Formula	Symmetry	Case	Functional	Remark	Result
polar dissociation of HOCH₂CH₂OH(g) to CH₂OH⁺ + CH₂OH⁻ by electron collision	-	parent molecule: ethylene glycol	CCSD(T)//ωB97X-D3(BJ)	not checked against measurements	thermodynamic threshold energy at 0 K 11.31 eV
gas-phase dissociative electron attachment e⁻ + Et2S2 → CH3CH2SSCH2⁻ + CH3	-	parent molecule: diethyl disulfide	B2GP-PLYP-D3(BJ)//ωB97X-D3(BJ)	not checked against measurements	thermodynamic threshold energy at 0 K 1.89 eV
gas-phase reaction MoCl5 + H2O → MoCl4(OH) + HCl	-	-	transition-state theory on r²SCAN-D4//PBE0-D3(BJ)	not checked against measurements; the barrier from the reactants' complex may be much higher	log10(k_obs/s⁻¹) under pseudo-first-order conditions, 100 Pa co-reactant, 200 °C 1.8; log10(k_obs/s⁻¹) under pseudo-first-order conditions, 100 Pa co-reactant, 300 °C 2.0; log10(k_obs/s⁻¹) under pseudo-first-order conditions, 100 Pa co-reactant, 400 °C 2.1
3R-tantalum carbosulfide	R3̄m, No. 166	r2SCAN-optimized geometry	r²SCAN+SOC	without dispersion, so weakly bound layers or chains may lie too far apart	G/A (ballistic) across (0001) 0.0899 ×10¹⁵ S/m²; G/A (ballistic) across (101̄0) 0.469 ×10¹⁵ S/m²; G/A (ballistic) across (112̄0) 0.473 ×10¹⁵ S/m²; G/A (ballistic) across (101̄1) 0.468 ×10¹⁵ S/m²
dissociation of IrF⁻ into Ir⁻ and F in the gas phase	-	-	ωB97M-V//ωB97X-D3(BJ)	not checked against measurements; unsure, as CCSD(T) disagrees; includes a large, rough spin-orbit shift	energy of dissociation at 0 K 4.39 eV
beta-gallium(III) oxide	C2/m, No. 12	point defect Co_Ga, charge +1, spin 1/2, on the Ga site with 6 O at a mean 2.00 Å, about Cs symmetry, nucleus: O with 1 Co at 1.90 Å and 3 Ga at 1.90 to 2.13 Å, 1.9 Å from the atom with the most spin	r²SCAN on HSE06 geometries	in a test radical the isotropic part was over 25% off the all-electron value	¹⁷O Fermi contact term 0.72 MHz; b(¹⁷O) in A∥ = a + 2b 4.30 MHz
gaseous RuBr2(CO)3	-	name: dibromotricarbonylruthenium	ωB97M-V//ωB97X-D3(BJ)	-	Ru 4d character of the excess-electron orbital in the relaxed anion 45 %; C 2p character of the excess-electron orbital in the relaxed anion 15 %; C 2s character of the excess-electron orbital in the relaxed anion 14 %; Br 4p character of the excess-electron orbital in the relaxed anion 13 %; O 2p character of the excess-electron orbital in the relaxed anion 6 %; fraction of the relaxed anion's excess-electron orbital outside the occupied free-atom shells 6 %
amorphous In-Ga-Zn-O (In:Ga:Zn = 4:1:1)	-	O atom (bonded to 2 In and 1 Zn; 3.13 Å from the defect) at an O vacancy holding one H (charge -1; as H on metal; the missing O was bonded to 3 In and 1 Zn; nearest metals Ga at 1.7 Å, In at 1.7 Å, In at 2.5 Å, In at 2.9 Å and Zn at 3.2 Å)	LAK on r²SCAN geometries	such values missed their lab check; a learned potential made the glass; metals trap two of the electrons, and in HSE06 such forms are almost never as stable as charge +1	nuclear quadrupole coupling constant C_Q of ¹⁷O 4.69 MHz
zinc blende gallium(III) arsenide	-	point defect Ca_Ga, charge -1, defect conc. 1E20 cm-3, w/o free-carrier scattering	PBEsol (partly with r²SCAN force constants) + T-matrix and Boltzmann transport	the same calculation in r2SCAN missed its lab check on dopants that give free carriers; from a small supercell, whose images affect the defect strongly	average phonon-defect scattering rate at 0.5 THz due to the mass difference only 0.0024 ns⁻¹; average phonon-defect scattering rate at 1 THz due to the mass difference only 0.047 ns⁻¹; average phonon-defect scattering rate at 1.5 THz due to the mass difference only 0.39 ns⁻¹; average phonon-defect scattering rate at 2 THz due to the mass difference only 2.7 ns⁻¹; average phonon-defect scattering rate at 3 THz due to the mass difference only 13 ns⁻¹; average phonon-defect scattering rate at 4 THz due to the mass difference only 1.8 ns⁻¹
hydroxylated α-Al2O3(0001), with 5.1 terminal OH and 5.1 bridging OH per nm²	-	band of the O-H stretch of OH bonded to three Al (7 modes per cell), 1.4 nm² cell	rev-vdW-DF2	not checked against measurements	infrared band strength per cell for out-of-plane polarisation 140 km/mol
CaAg	Cmcm, No. 63	cell edges ordered a < c < b	PBEsol + Boltzmann transport with electron-phonon scattering	the same calculation in r2SCAN missed its lab check	ρa(295 K), phonon-limited 14.2 μΩ cm; phonon-limited electrical resistivity along b at 295 K 12.8 μΩ cm; electron-phonon resistivity at 295 K along [001] 6.84 μΩ cm; 295 K lattice-scattering resistivity ρph (harmonic mean over the three principal axes) 10.2 μΩ cm; EMFP at 295 K (ρλ product / phonon-limited resistivity) 13.0 nm
amorphous InGaZnO₄ generated with a cooling rate of 270 K/ps	-	Zn atom (bonded to 4 O; 3.71 Å from the defect) at an O vacancy (charge 0; the missing O was bonded to 1 In and 2 Ga; nearest metals Ga at 1.7 Å, In at 2.0 Å, Ga at 2.1 Å, Ga at 3.0 Å and Zn at 3.3 Å)	DFT-r2SCAN	not checked against measurements; a learned potential made the glass; with the core hole its sign may differ	initial-state zinc 1s core-electron binding energy minus its mean value in the film without defects 0.09 eV; defect-induced initial-state shift in the Zn 1s binding energy of the same atom -0.28 eV
the gas-phase dissociative ionization e⁻ + WOI → WI + O⁺ + 2 e⁻	-	-	ωB97M-V//ωB97X-D3(BJ)	not checked against measurements	thermodynamic threshold energy at 0 K 21.17 eV
one Mn atom on a perfect, vacancy-free 1T-HfS₂ ML sheet (freestanding)	-	-	RPBE on r²SCAN+rVV10 geometries	the same calculation in r2SCAN+rVV10 missed its lab check; may not be converged	binding strength at the deepest site, measured from the isolated atom (positive if bound) 2.03 eV; transition-state energy for penetration relative to the free atom 0.72 eV
Al(CH₃)F₂* fragmentation step giving AlF₂* + CH₃* on an IrAl(110) slab with an Al/Ir mixed termination	-	-	RPBE//rev-vdW-DF2	an earlier saddle may be higher; only an estimate, as no saddle converged	ETS − EIS, with the adsorbed reactant as initial state 0.32 eV; transition-state energy referenced to the vapor-phase reactant -0.98 eV
rupture of the Si–O bond of Si(OH)₃-OB(OH)₂ (a molecular model of borosilicate glass) by the HF₂⁻ anion in water	-	3 additional explicit H₂O, etchant at 1 mol L⁻¹, associative reaction path	ωB97M-V/SMD//B3LYP-D4	this method missed its lab check	reactant complex (RC) electronic energy relative to infinitely separated reactants -65.8 kJ mol⁻¹; electronic energy of the first saddle point (Si–F bond formation) measured from the separated reactants -38.5 kJ mol⁻¹; Eel(INT1, adduct) − Eel(separated reactants) -57.0 kJ mol⁻¹; electronic energy of the hydrogen-transfer transition state (TS2) referenced to the infinitely separated reactants -47.1 kJ mol⁻¹; E_elec rel. to isolated reactants (2nd intermediate, adduct) -57.2 kJ mol⁻¹; electronic energy ΔE of the third TS (rupture of the Si–O bond) measured from the isolated reactants -47.2 kJ mol⁻¹
thermal ALD of Mo on Mo(110) from MoO2F2, then Al(CH3)3	-	doses: 10 Pa for 2 s then 100 Pa for 10 s, with 5 s purges	a mean-field microkinetic model on optB88-vdW//rev-vdW-DF2 (worse than guessing on published processes)	this model missed its lab check; saturation is unsure, as dense layers rebuild the surface; no growth of Mo, with solid Al2O3 favoured; that may be false, as this functional puts deposition too far uphill	net Mo loading per cycle at T = 400 °C 0.083 atoms/nm²
(0001) face of α-quartz (SiO₂) carrying 9.7 geminal silanol groups per square nanometre	-	ordered monolayer of the silanetriol C11H24O3Si (O-H* + R-Si(OH)3 → O-Si(OH)2R* + H2O, R = undec-10-enyl), grafting density 4.87 molecules/nm², 1 per simulation cell	BEEF-vdW on rev-vdW-DF2 geometries	this kind of calculation missed its lab check; such changes were mostly too negative; the silanes aren't cross-linked; includes a rearrangement of the surface	ΔΦ (vacuum level shift, no band bending) -1.02 eV
amorphous gallium zinc oxide with an atomic Ga:Zn ratio of 5:1	-	Ga atom (neighbours O at 1.85, 1.85 and 1.91 Å; H at 1.55 Å; nearest metal Ga at 2.73 Å; 1.55 Å from the defect) at interstitial H (charge -1; as H on metal; nearest metals Ga at 1.5 Å, Ga at 2.0 Å, Ga at 3.2 Å, Zn at 3.3 Å and Ga at 3.6 Å)	LAK ΔSCF on r²SCAN geometries	not checked against measurements; a learned potential made the glass; usually not the lowest form at this charge; includes a lasting rearrangement of the glass; without the cell's charged background, about 0.2 eV higher per unit of positive charge	Ga 2p binding energy relative to the average for gallium in the defect-free film -0.04 eV
ruthenium interstitial in amorphous LaAlO₃	-	charge q = +2, EF − E_VBM = Eg/2, mean of the per-cell minimum-energy sites	DFT-r2SCAN	not checked against measurements; a learned potential made the glass	E_sol (ref. bulk Ru) 2.68 eV; solution energy referenced to the isolated Ru atom -3.59 eV
clean Co(0001) surface	-	C atom (bonded to 3 H and Si; one of 3 alike) of intact adsorbed SiMe3Cl, θ = 1.19 nm⁻²	PBEsol ΔSCF on r²SCAN+rVV10 geometries	its lab check passed, but had no case like this; at best metastable, as a reacted form is lower; the hole is probably overscreened in this small cell	Fermi-referenced C 1s XPS binding energy calibrated to a single measured peak 284.30 eV
β-Si3N4(0001) with 6.0 Si-H and 6.0 NH per nm²	-	band of the bend of NH bonded to two Si (mixed with the antisymmetric Si-N stretch of NH bonded to two Si; 9 modes per cell), A_cell = 1.5 nm²	r²SCAN+rVV10	such values missed their lab check in r2SCAN+rVV10	intensity-weighted mean harmonic frequency 1158 cm^-1; harmonic frequency with H replaced by D 1020 cm^-1
baddeleyite-type hafnia	-	point defect Co_Hf, μ_tot(q = -1) = 4 μB, μ_tot(q = -2) = 3 μB	r²SCAN + one-dimensional multiphonon theory with HSE06 coupling	the host also self-traps holes; from an extrapolated curve; other routes probably dominate; depends on where the coupling is taken; such values missed their lab check badly, and real capture can be far faster	σp(T = 300 K) for direct multiphonon capture of a hole at a defect of charge -2 3.4e-17 cm²
unimolecular decomposition of SiHF₂(g) to SiHF(g) and F(g)	-	-	PBE0-D3(BJ)//ωB97X-D3(BJ)	not checked against measurements	BDE at 0 K 5.23 eV